First-principles data

Task: estimate the r2SCAN result for Mg2ScPd9 (R-3m) (at 4 GPa).
Answer: V/N 17 Å³/atom

Task: estimate the MACE-MPA-0 (machine-learned potential) result for rhombohedral CoPdGeSi₃ (R3m, rhombohedral).
Answer: bulk modulus B 141 GPa

Task: estimate the PET-OMat-S (machine-learned potential) result for tetragonal intermetallic AgCo₃Al₄ (P4/mmm, tetragonal).
Answer: V/N 13 Å³/atom

Q: What does MACE-MPA-0 (machine-learned potential) give for hexagonal Mg₃Y₃PtAgAl (P6̄, hexagonal) (remark: without LO-TO splitting)?
A: The highest-frequency Γ mode without LO–TO splitting is 249 cm^-1.

Task: estimate the PET-OMat-S (machine-learned potential) result for tetragonal intermetallic WRhNiAg (P4mm, tetragonal).
Answer: E_form 0.3 eV per atom

Task: estimate the rMGGAC result for 2H delafossite AgAlO₂ (under +2.4% shear between [112̄0] and [11̄00]) (remark: doubtful).
Answer: direction-averaged hole mass mh (harmonic mean) 2.578 m_0

Q: What does r2SCAN give for Mn3Co2Pt3Ni4 (P2/m) (remark: doubtful: it includes the strain energy of another functional's geometry)?
A: The E_form is -0.2 eV per atom.

Q: What does rVV10 give for triclinic C₁₀H₁₀FeN₄O₁₀ (P1̄, triclinic)?
A: The magnetic moment per atom is 0.1 μ_B/atom.

Task: estimate the HSE06 result for triclinic PtSCl₂ (P1̄, triclinic) (+1.2% (100) biaxial strain).
Answer: calculated direct gap Eg,dir 2.884 eV

Task: estimate the PET-OMat-S (machine-learned potential) result for tetragonal intermetallic CaIr₂Al₇ (I4/mmm, tetragonal).
Answer: V/N 18 Å³/atom

Task: estimate the PBEsol+D3(BJ) result for orthorhombic Cs₂MgSi (cesium magnesium silicide) (Cmcm, orthorhombic) (remark: doubtful: it includes the strain energy of another functional's geometry).
Answer: E_form 0.0 eV per atom

Task: estimate the BLYP result for trigonal SrTaBiO₆ (strontium tantalum bismuth oxide) (P312, trigonal) (remark: doubtful).
Answer: direction-averaged hole mass mh (harmonic mean) 5.942 m_0

Q: What does rMS-RPBEl give for rhombohedral Zn₃Y₂O₆ (zinc yttrium oxide) (R3m, rhombohedral) (remark: doubtful: it includes the strain energy of another functional's geometry)?
A: The E_form is -2.1 eV per atom.

Task: estimate the TASK result for orthorhombic Hg₅Se₄Te (Immm, orthorhombic) (at the lattice parameters of Sn₅Se₄Te).
Answer: calculated band gap 0.0 eV

Q: What does r2SCAN give for Ca2Ti2SnO8 (C2/m) (+3% uniaxial strain along [001], other dimensions held) (remark: doubtful)?
A: The average electron effective mass is 2.22 m_0.

Task: estimate the mBJ result for MgLa2GeO6 (R-3).
Answer: calculated band gap 4.5 eV

Q: What does PBEsol give for Ti2VTe4 (P-1) (+2.4% biaxial strain in the (001) plane)?
A: The lattice parameter a is 3.789 angstrom, the unit-cell edge length b is 6.966 angstrom, the c lattice constant is 7.263 angstrom, the density is 6.717 g/cc, the avg. NN distance rNN is 2.716 angstrom and the minimum distance from Ti to its nearest neighbors is 2.698 angstrom.

Q: What does Stillinger-Weber (force field) give for monoclinic Cd₃Zn₄SSe₆ (Cm, monoclinic)?
A: The V/N is 24 Å³/atom.

Task: estimate the BLYP result for hexagonal intermetallic Au₂InBi₂ (P6₃/mmc, hexagonal) (at 8 GPa).
Answer: calculated band gap 0.0 eV

Task: estimate the PBEsol result for rhombohedral NaUO₄ (sodium uranium oxide) (R3̄m, rhombohedral) (+3.6% (0001) biaxial strain) (remark: doubtful: two programs disagree under PBEsol).
Answer: strain-induced change in total energy 29.34 meV per atom

Task: estimate the r2SCAN result for Mo5Al2C2N (R-3m) (at 10 GPa).
Answer: electronic density of states near the Fermi level (within about 0.2 eV) 0.868 states/eV per atom

Task: estimate the LDA result for MnZrO3 (R3c) (+1.5% biaxial strain in the (0001) plane).
Answer: magnetic moment per atom 0.0 μ_B/atom

Task: estimate the PET-OMat-S (machine-learned potential) result for tetragonal intermetallic Pt₄Al (I4/m, tetragonal).
Answer: modulus of rigidity (Hill average) 40.97 GPa, Hill Young's modulus EH 115.7 GPa, elastic stiffness constant C11 265.6 GPa, elastic stiffness constant C12 209.0 GPa, elastic stiffness constant C13 192.4 GPa and elastic stiffness constant C33 248.3 GPa

Q: What does PBEsol give for Y4PAsSb2 (P2/m)?
A: The E_form is -1.4 eV per atom.